Computed values

With DFT (r2SCAN), we obtain for the copper palladium selenide CuPd4Se8 [R-3m, rhombohedral] an intraband plasma frequency of 3.02 eV, an rms Fermi velocity ⟨v_F²⟩^(1/2) of 5.11 ×10⁵ m/s, a ρ_0λ product of 29.8 ×10⁻¹⁶ Ω m², a minimum unscreened plasma frequency of 2.69 eV, a max. plasma freq. of 3.18 eV and a best-axis ρλ of 27.2 ×10⁻¹⁶ Ω m².
With DFT (r2SCAN), we obtain for HfTiTaNb [P4mm] an intraband plasma frequency of 4.58 eV, an rms Fermi velocity ⟨v_F²⟩^(1/2) of 3.73 ×10⁵ m/s, a ρ_0λ product of 9.13 ×10⁻¹⁶ Ω m², a minimum unscreened plasma frequency of 3.81 eV, a max. plasma freq. of 4.92 eV and a best-axis ρλ of 7.81 ×10⁻¹⁶ Ω m².